DFT results

Compound & Symmetry & System & Method & Remark & Result \\
\hline
Ga$_{3}$NPSb & No. 156 & - & DFT-PBEsol & doubtful & 300 K lattice-scattering resistivity in the basal plane 68.32 micro-ohm cm; phonon resistivity ρ$_{ph}$ parallel to c at T = 300 K 468.0 micro-ohm cm \\
Cd$_{6}$Te$_{5}$Se & No. 8 & - & hybrid DFT (HSE06) & - & calculated band gap 1.35 eV \\
Cs2CaCdBr6 & Fm-3m & - & DFT-PBEsol & - & compression modulus 26 GPa \\
In$_{5}$AlNP$_{5}$ & No. 8 & - & DFT (r2SCAN) & - & ΔE$_{f}$ -0.33 eV atom⁻¹ \\
TiIr$_{7}$ & No. 225 & +2% (001) biaxial strain, out-of-plane dimension fixed & GFN1-xTB (tight binding) & without LO-TO splitting & highest Γ-point phonon frequency 154 cm-1 \\
CdAl$_{2}$Te$_{4}$ & No. 125 & - & DFT-PBEsol & - & V/N 29.3 Å³ per atom \\
Ga$_{4}$Al$_{3}$P$_{3}$Sb$_{4}$ & No. 160 & sheared by +6.75% between the [0001] and [1$\bar{1}$00] axes & SevenNet-l3i5 (machine-learned potential) & - & minimum optical phonon frequency ω$_{min}$ at the Γ point (imaginary modes negative) 29.13 cm-1 \\
InAlS2 & C2/c & - & DFT-PBEsol & - & electron band mass 0.19 m0 \\
V$_{3}$Li & No. 65 & - & DFT (r2SCAN) & doubtful & electron-phonon resistivity at 300 K 45.4 micro-ohm cm \\
Ti$_{2}$Nb$_{2}$Ru & No. 139 & - & PET-OMat-S (machine-learned potential) & - & minimum optical phonon frequency ω$_{min}$ at the Γ point (imaginary modes negative) 69.86 cm-1 \\
Ba$_{2}$CaGeTe$_{4}$ & No. 10 & - & rSCAN & doubtful & electron band mass 0.43 m0 \\
BaNi$_{3}$ & No. 166 & - & DFT-PBEsol & without LO-TO splitting & highest Γ-point phonon frequency 273 cm-1 \\